Computed values

crystal	symmetry	system	method	remark	result
ZrTiPd2Cu2Al2	P-4m2	-	AM05	-	volume 14.8 Å³ per atom
K2CuIrH6	P-3m1	-	r2SCAN+D3(BJ)	-	volume 13.3 Å³ per atom
Fe2Pt3Al(010)	Cmmm	5.8 Å film	hybrid DFT (HSE06)	-	net magnetic moment 1.20 μB per atom
monoclinic wolframite-type CuWO4(001)	P2/c	10.0 Å film	AM05	not the ground state	density of states within about 0.2 eV of the Fermi level 0.643 states/eV per atom
D022 VAl3	I4/mmm	Ta substituting for Al (site 2 of 2), 1 in 27	DFT (PBEsol)	-	substitution energy 1.60 eV
SrMg2I6	C2/m	-	DFT (LDA)	doubtful: it includes the strain energy of another functional's geometry	formation energy -1.75 eV per atom
Ca3Mg4(0001)	P63/m	8.2 Å film	DFT (LDA)	-	density of states within about 0.2 eV of the Fermi level 0.936 states/eV per atom
BaPt2Ga2	P4/nmm	neutral Ga monovacancy (5-fold site), 30-atom cell, from the pure elements	DFT (r2SCAN)	-	formation energy 1.66 eV
Hf2NbTe2	I4/mmm	two-dimensional (2D) nanosheet, 1 layer	r2SCAN+D3(BJ)	doubtful	density of states within about 0.2 eV of the Fermi level 0.531 states/eV per atom
FrNiBr3	P63/mmc	neutral Ni on the Br site, 30-atom cell, from the pure elements	r2SCAN+rVV10	doubtful: it includes the strain energy of another functional's geometry	formation energy 5.26 eV
Rb2CN2	C2/m	Al substitutional on C, 1 in 7	DFT (r2SCAN)	-	net spin moment of the cell 1 μB; largest spin moment on one atom 0.386 μB
cubic SrTiO3	Pm-3m	Re substitutional on Sr, 1 in 8	r2SCAN+rVV10	doubtful: the cell's symmetry or starting geometry may have kept it from a lower structure	net spin moment of the cell 5 μB; largest spin moment on one atom 4.087 μB